Formula; Symmetry; Case; Method; Remark; Result
ScHfSb; No. 129; -; TM; -; density of states within about 0.4 eV of the Fermi level 0.797 states/eV per atom
W3MoRu12; Pmm2; neutral Ru vacancy (site 5 of 8), 32-atom cell, from the pure elements; optPBE-vdW; doubtful: it includes the strain energy of another functional's geometry; defect formation energy 2.4 eV
Ga6P5Sb; No. 8; -; PBEsol; doubtful; mean electron mass 0.25 m_e
Ge6SSeTe4; Pm; -; r2SCAN; -; "computed widest gap near the Fermi level 0.230 eV; computed gap between filled and empty levels 0.230 eV"
CuSn2; No. 62; -; r²SCAN+SOC; -; volume 21 Å³/atom
LaInF6; Fm-3m; neutral La interstitial, 32-atom cell, from the pure elements; PBEsol; doubtful; defect formation energy -0.5 eV
InTe; R-3m; sheet, 2 layers; SevenNet-l3i5+D3(BJ) (machine-learned potential); -; cleavage energy 0.3 J/m2
2H delafossite CuAlO2; -; S atom occupying an O lattice site, 1 of 16 replaced; HSE06; doubtful: it includes the strain energy of another functional's geometry; substitution energy 4.7 eV
ScHf2NbCo8; No. 160; Rh atom occupying a Co lattice site (site 2 of 4), 1 of 24 replaced; PBEsol; -; density of states within about 0.4 eV of the Fermi level 1.278 states/eV per atom
Sr2PdAg3Sb4; No. 115; -; r2SCAN; -; "lattice constant a 4.689 Å; lattice constant c 11.61 Å"
chalcopyrite AgInS2; I-42d; Hg substituting for In, 1 in 10; SCAN+rVV10; doubtful: it includes the strain energy of another functional's geometry; substitution energy 2.2 eV
(100)-oriented Na2PdSe2 surface; No. 36; film thickness 7.4 Å; PBEsol; -; ionization energy 3.8 eV